Computed values

## CaVO2 (R-3m), (10-14) surface
r2SCAN results
ionization energy: 1.52 eV

## GaTiTaO₆ (No. 102), (1 1 0)-oriented surface
r2SCAN results
surface formation energy: 0.83 J m⁻²

## AgCoPO₄ (No. 2)
r²SCAN+U results
bulk modulus B: 92 GPa

## Al₂SiTe (No. 122), Rh interstitial defect
the study of a defect (r²SCAN, against HSE06's band edges) results
defect formation energy at mid-gap under the most favorable growth conditions: 3.54 eV
interstitial formation energy at mid-gap (elemental reference): 0.69 eV